Calculated properties

| Formula | System | Theory | Remark | Result |
|---|---|---|---|---|
| Re_5/ML-WSe$_{2}$ (ML = monolayer) | lowest form found, unreacted with the surface | rev-vdW-DF2 | the same calculation in r2SCAN+rVV10 missed its lab check; rests on an intact structure that is metastable against reacting with the surface | −E$_{form}$ per atom of the adsorbed cluster, relative to isolated adatoms (positive = stable) 3.57 eV; energy to remove one atom from the cluster as an isolated adatom 5.18 eV; ΔE of fission into supported clusters of size 3 and 2 5.54 eV |
| N,N'-dimethyl-2,4-pentanediimine (enamine) adsorbed on hydroxylated α-Al2O3(0001), with 15.3 bridging OH per nm² | coverage 0.73 per nm², intact | r2SCAN+rVV10 | - | O-H(surf)···N hydrogen bond length (shortest, H···N) 1.99 angstrom |